AlGaAsSb in Pm | r²SCAN | polycrystalline transverse sound velocity 2.839 km s⁻¹ | elastic Debye temperature θ$_{D}$ 316.5 K